DFT results

crystal  symmetry  system  method  remark  result  experiment
PdAu2Zn2  R-3m  (0001) surface, 9.5 Å film  r²SCAN  doubtful  density of states within about 0.2 eV of the Fermi level 0.235 states/eV per atom  -
zinc indium selenide ZnIn2Se4  Cm  -  r²SCANh  -  calculated band gap 0.65 eV  ZnIn2Se4 (thiogallate, I-4): band gap = 1.74 eV (300 K, indirect, optical)
Ba-Au-Sn compound Ba2Au2Sn  Immm  (100) surface, 9.5-Å-thick slab  r²SCAN  -  surface energy 0.58 J/m2  -
As2PRb6Tl3  C2  -  r²SCAN  -  density 4.590 g/cm³; mean distance to the nearest neighbour 3.177 Å; lattice constant a 10.30 Å; lattice constant b 13.26 Å; lattice constant c 6.975 Å; β of the conventional cell 96.94 °  -
strontium nickel antimonide Sr3Ni4Sb4  I-42m  -  HSEsol  -  density of states within about 0.4 eV of the Fermi level 0.394 states/eV per atom  -
FO4RbS  P-1  phosphorus at the sulfur position, 25% P substitution  DD-r²SCANH  -  calculated gap between filled and empty levels 5.244 eV; net spin moment of the cell 1 μB; largest spin moment on one atom 0.466 μB  -
Au3Cu2  Fmmm  -  GGA-PBEsol  -  elastic Debye temperature 198.8 K  -
ordered Zr2N2Te0.5Se0.5  C2/m  -  r²SCAN  -  energy of formation -1.80 eV/atom  -
magnesium yttrium nitride MgY3N  Pm-3m  neutral magnesium vacancy defect, 40-atom supercell, elemental reference states  optB88-vdW  doubtful: it includes the strain energy of another functional's geometry  defect formation energy 2.27 eV  -
zirconium palladium oxide ZrPd2O6  P-31m  (11-20) surface, 7.6-Å-thick slab  r²SCAN+D3(BJ)  -  ionization energy 6.76 eV  -
In3Sn  I4/mmm  -  HSE06  doubtful: it includes the strain energy of another functional's geometry  energy of formation 0.04 eV/atom  -
W-Rh compound WRh3  P63/mmc  rhenium at the tungsten position, 25% Re substitution  r²SCAN  -  density of states within about 0.4 eV of the Fermi level 0.751 states/eV per atom  -